First-principles data

crystal; space group; case; method; result; expt.
Al2Cr2O9; P-3m1, No. 164; -; r2SCAN+rVV10; "D_calc 2.29 g/cc; energy relative to competing phases 88 meV per atom; cohesive energy of the solid 5.38 eV per atom"; -
AgGa11O12F12; C2; -; r2SCAN+rVV10; "D_calc 5.62 g/cc; energy relative to competing phases 50 meV per atom; cohesive energy of the solid 4.54 eV per atom"; -
BeAl2O4; Fd-3m, No. 227; -; r²SCAN; "D_calc 3.71 g/cc; energy relative to competing phases 54 meV per atom; cohesive energy of the solid 6.37 eV per atom"; BeAl2O4 (chrysoberyl, Pnma): density 3.72 g/cm³
Be11Al2Si11P24; P1; no spin; LAK; D_calc 2.42 g/cc; -